First-principles data

- WPt2SSe5 (P3m1, trigonal): rVV10 (remark: without LO-TO splitting) highest zone-center phonon 304 cm-1
- CsYS2 (R-3m): LDA volume 27.0 Å³/atom
- MoRh intermetallic (P2/m, monoclinic): r2SCAN formation energy -0.19 eV/atom
- chalcopyrite silver indium telluride, uniaxial strain ∥ [110]: +2.25%: AM05 energy relative to the unstrained cell 2.124 meV/atom, uniaxial stress, positive in tension 0.876 GPa
- lanthanum yttrium oxide (LaYO3) (P2/m, monoclinic): r2SCAN0 calculated band gap 6.26 eV
- sodium magnesium indium selenide (NaMg2InSe4) (I-42m, tetragonal): PBEsol+SOC (remark: doubtful: it includes the strain energy of another functional's geometry) formation energy -0.97 eV/atom
- ordered K1.5Rb0.5Se0.5Te0.5 (R3m, rhombohedral): MACE-MPA-0 (machine-learned potential) bulk modulus 12 GPa
- rock-salt ScSe (Fm-3m), +2% biaxial strain in the (001) plane: LDA lowest optical phonon at the zone centre (negative if imaginary) 223.9 cm⁻¹